Calculated properties

[PBEsol on HSE06 geometries] HfO2 on SiO2/Si(110), O vacancy (charge 0; 3.5 Å into the amorphous HfO2 from the SiO2/HfO2 interface nearest the channel's upper face; nearest its centre are Hf at 2.0 Å, Hf at 2.1 Å and O at 2.1 Å) in a stack (remark: atoms' shifts narrowly missed their lab check; one small model of the interface): defect-induced O 1s BE shift without final-state effects (one atom 2.9 Å from the defect center, lower signed value of the 2 site types there) = -0.08 eV, initial-state ΔBE(O 1s) due to the defect (single atom, higher ΔBE of 2 site types 2.9 Å from defect center) = -0.02 eV, defect-induced initial-state O 1s core-level shift for one atom 3.0 Å from the defect center = -0.05 eV, defect-induced O 1s core-level binding energy shift (initial-state approximation, mean of 2 atoms at 3.1 Å from the defect centre) = 0.01 eV, defect-induced initial-state Hf 4f core-level shift for one atom 3.3 Å from the defect center = -0.01 eV, defect-induced initial-state O 1s core-level shift for one atom 3.3 Å from the defect center = -0.03 eV